| crystal | space group | case | functional | WF [eV] | measured |
|---|---|---|---|---|---|
| NbMo (221) surface | Pm-3m, no. 221 | - | r2SCAN meta-GGA | 3.98 | - |
| Ta2VC2 (01-15) surface | R-3m, no. 166 | - | r2SCAN meta-GGA | 4.29 | - |
| B20 NiSi (201) surface | P2_13, no. 198 | non-spin-polarized | GGA-PBEsol | 4.77 | NiSi (Pnma): work function = 4.84 eV |
| TaReC (001) surface | P4/nmm, no. 129 | - | r2SCAN meta-GGA | 3.43 | - |
| Ta3Ga2 | P4/mbm | (201) surface | r2SCAN meta-GGA | 4.64 | - |
| GdPdCu4 (110) surface | F-43m, no. 216 | - | r2SCAN meta-GGA | 3.88 | - |
| MoPt | Pmma | (101) surface | r2SCAN meta-GGA | 4.38 | - |
| Co2AlSi2 (01-11) surface | P-3m1, no. 164 | non-spin-polarized | r2SCAN meta-GGA | 4.68 | - |
| Zr4N (110) surface | Cmce, no. 64 | - | GGA-PBEsol | 3.51 | - |
| ordered Ta0.25Nb0.75C (201) surface | Cmmm, no. 65 | - | GGA-PBEsol | 3.75 | - |
| La3RhBi | Pnma | (101) surface | r2SCAN+rVV10 | 2.68 | - |
| Ir2Al3 (001) surface | Immm, no. 71 | - | r2SCAN meta-GGA | 3.13 | - |
| Mn2Si (102) surface | I4/mmm, no. 139 | - | r2SCAN meta-GGA | 4.31 | - |
| Zr5Hg2In (112) surface | I4/mmm, no. 139 | - | r2SCAN meta-GGA | 3.94 | - |
| Y5Ge4 (100) surface | Cmce, no. 64 | - | r2SCAN meta-GGA | 4.58 | - |
| Mn3Pt5 (221) surface | Cmmm, no. 65 | - | r2SCAN meta-GGA | 4.95 | - |